With r2SCAN, we obtain for monoclinic Cs1 H1 Mo1 O9 P2 [P21/c] a stiffness matrix element C11 of 111 GPa, a stiffness matrix element C12 of 8.7 GPa, a stiffness matrix element C13 of 7.8 GPa, a stiffness matrix element C22 of 32.6 GPa, a stiffness matrix element C23 of 16.9 GPa and a stiffness matrix element C33 of 18.1 GPa. Calculations on monoclinic In2 K2 O6 Ru1 [C2/m] with r2SCAN yield a magnetization of 0.14 T. With r2SCAN+rVV10, we obtain for hexagonal Hg1 Se1 [P63/m] an ε_2 at 0.5 eV excluding the intraband (Drude) term of 2.4, an ε_2 at 0.75 eV excluding the intraband (Drude) term of 1.9, an ε_2 at 1 eV excluding the intraband (Drude) term of 1.9, an ε_2 at 1.25 eV excluding the intraband (Drude) term of 2.3, an ε_2 at 1.5 eV excluding the intraband (Drude) term of 2.5 and an ε_2 at 2 eV excluding the intraband (Drude) term of 3.5. With r2SCAN, we obtain for Ba3ZnIn [P21/c] an average volume of barium atoms by Bader partitioning of 42.0 Å³, an average volume of zinc atoms by Bader partitioning of 47.0 Å³ and an average volume of indium atoms by Bader partitioning of 49.8 Å³.